DFT results

Task: estimate the r2SCAN result for AuCs2CuS2 (space group C2/m, no. 12).
Answer: density 4.96 g/cm^3, ΔE vs. competing phases 26 meV per atom and cohesive energy 3.32 eV per atom

Q: What does PBE give for Al2CeIr3 (space group P6/mmm, no. 191)?
A: The volume per atom is 17.4 A^3/atom.